Simulation summary

* La2PtSi3 [P6/mmm]: phonons alone in r2SCAN, at 300 K electron mean free path λ at 300 K (r2SCAN) 3.9 nm